* LaCu2SiP (#107): r2SCAN (remark: metallic, and in good metals electrons carry most of the heat) ratio of bulk modulus to shear modulus 1.62, longitudinal sound velocity 5.55 km s⁻¹, S-wave velocity V_S 3.23 km s⁻¹, Debye-averaged speed of sound 3.58 km s⁻¹, Θ_D 417 K, minimum lattice thermal conductivity κ_min 1.0 W m⁻¹ K⁻¹
* Ag5Au4In (C2/m): r2SCAN absorption cross section per unit volume of a small sphere in water from 400 to 700 nm 31 μm²/μm³, absorption cross section per unit volume of a small sphere in water from 700 to 1350 nm 1.2 μm²/μm³
* Hf4Ge2CN (P-3m1): r2SCAN mean Bader basin volume V_Bader of Hf 13.2 Å3, mean Bader basin volume V_Bader of Ge 22.7 Å3, mean Bader basin volume V_Bader of C 13.7 Å3, mean Bader basin volume V_Bader of N 12.1 Å3
* Y3Ni2Ga4 (C2/m): r2SCAN mean atomic volume 19.0 Å3/atom
* Fe4PdPt5 (#123): r2SCAN mean Bader basin volume V_Bader of Fe 10.0 Å3, mean Bader basin volume V_Bader of Pd 14.4 Å3, mean Bader basin volume V_Bader of Pt 17.5 Å3
* Sr3Ag2 (#127): r2SCAN per-atom electron population of the occupied Ag(4d) states 9.9, centre of gravity of the occupied Ag 4d states with respect to the Fermi energy -4.94 eV
* Ba3ZnNb2O9 (#164): r2SCAN distance between the nearest niobium and oxygen atoms 1.92 Å, distance between the nearest zinc and oxygen atoms 2.13 Å, distance between the nearest barium and oxygen atoms 2.88 Å
* MgNi6Sn (#187): r2SCAN nickel 3d density of states at the Fermi energy per eV per nickel atom 0.79, tin 5s density of states at the Fermi energy per eV per tin atom 0.033, tin 5p density of states at the Fermi energy per eV per tin atom 0.19
* MgRhAl5 (#123): r2SCAN real dielectric function ε_1(633 nm) -14, Im(ε) at 633 nm 38
* Pd3Te (I-4): r2SCAN density of states at the Fermi level with spin-orbit coupling 0.35 per eV per atom
* Y6IrSi2 (#189): r2SCAN per-atom electron population of the occupied Y(4d) states 2.0, centre of gravity of the occupied Y 4d states with respect to the Fermi energy -1.88 eV, per-atom electron population of the occupied Ir(5d) states 8.0, centre of gravity of the occupied Ir 5d states with respect to the Fermi energy -2.79 eV, per-atom electron population of the occupied Si(3p) states 3.3, centre of gravity of the occupied Si 3p states with respect to the Fermi energy -2.18 eV
* La9In5S21 (#146): r2SCAN shifted to the HSE06 gap optical absorption edge at 1 μm⁻¹ (direct transitions only) 3.27 eV, theoretical E_onset − E_g 0.43 eV, optical absorption edge at 10 μm⁻¹ (direct transitions only) 3.77 eV, coefficient of direct absorption for 589 nm light 0.00 per μm, photovoltaic efficiency limit of a 0.5 μm film from direct optical transitions 2.4 %
* BaTi2F10 (#15): r2SCAN effective hole mass m_h parallel to [10−1] 15 m_0
* C14H12ClNO2 (#2): r2SCAN+rVV10 mean Bader basin volume V_Bader of C 9.9 Å3, mean Bader basin volume V_Bader of H 5.9 Å3, mean Bader basin volume V_Bader of O 16.6 Å3, mean Bader basin volume V_Bader of N 13.9 Å3, mean Bader basin volume V_Bader of Cl 30.4 Å3
* CsNpBr6 (P-31c): r2SCAN+U Np-site μ_spin magnitude (incl. SOC) 2.30 Bohr magnetons
* RaAlH5 (Pna21): r2SCAN shifted to the HSE06 gap optical absorption edge at 1 μm⁻¹ (direct transitions only) 4.08 eV, theoretical E_onset − E_g 0.32 eV, optical absorption edge at 10 μm⁻¹ (direct transitions only) 4.73 eV, coefficient of direct absorption for 589 nm light 0.00 per μm, photovoltaic efficiency limit of a 0.5 μm film from direct optical transitions 0.0 %